Compound & Space group & Theory & Remark & net spin moment [Bohr magnetons per atom] \\
\hline
monoclinic LiGaW2O8 (lithium gallium tungsten oxide) & P2/c, monoclinic & r²SCAN & - & 0.00 \\
orthorhombic KNaO (potassium sodium oxide) & Fddd, orthorhombic & r²SCAN & - & 0.00 \\
monoclinic FeGaS3 (iron gallium sulfide) & Cm, monoclinic & r2SCAN+rVV10 & - & 0.00 \\
La2ZrO5 & C2/m & PBE & - & 0.00 \\
orthorhombic intermetallic Gd6CoCuCd & Immm, orthorhombic & r²SCAN & - & 5.12 \\
tetragonal GdCo4B4 (gadolinium cobalt boride) & P42/nmc, tetragonal & PBE & - & 0.81 \\
trigonal Cs3Sb2F9 & P-3m1, trigonal & r2SCAN+rVV10 & - & 0.00 \\
trigonal BaP2N4 & P-31m, trigonal & r²SCAN & - & 0.00 \\
gamma′-TiCo3 & - & PBE & - & 0.68 \\
K2AgBSe4 & P-1 & PBE & - & 0.00 \\
triclinic Cs9Ni8O17 (cesium nickel oxide) & P-1, triclinic & r²SCAN & the magnetic order is undecided & 0.15 \\
trigonal Rb2AgFeCl6 (rubidium silver iron chloride) & P-3m1, trigonal & r2SCAN+U+rVV10 & - & 0.00 \\
wolframite-type manganese molybdate & P2/c, monoclinic & HSE06 & - & 0.00 \\
orthorhombic Th(PO4)Cl & Pbcm, orthorhombic & r2SCAN+rVV10 & - & 0.00 \\
cubic U3BiN (uranium bismuth nitride) & Pm-3m, cubic & r²SCAN & the magnetic order is undecided & 2.16 \\
AuI2Br & P21/c & r2SCAN+D4 & - & 0.00 \\